With PBEsol with a finer k-mesh on r2SCAN+rVV10 geometries, we obtain for a shorted capacitor of wurtzite Al0.75Y0.25N (0001) between Ta-ended TaN(111) electrodes (8 cation planes thick, ordered alloy with zigzag chains of the rarer cation, rock-salt TaN strained to fit the film, abrupt single-domain model) (remark: the same calculation in r2SCAN+rVV10 missed its lab check; the electrode is strained by up to 7.8%; an electrode reconstructed; includes any change in the interface's bonding) a change in electron barrier height on polarisation reversal (pointing away from the electrode minus towards it) of -0.36 eV.